* gaseous PO2H, name: hydridodioxophosphorus: G0W0@ωB97X-D3(BJ)//ωB97X-D3(BJ) (remark: not checked against measurements) ionisation energy of occupied level 6, counted from the highest, degenerate levels grouped 20.2 eV, ionisation energy of occupied level 7, counted from the highest, degenerate levels grouped 31.4 eV, ionisation energy of occupied level 8, counted from the highest, degenerate levels grouped 32.8 eV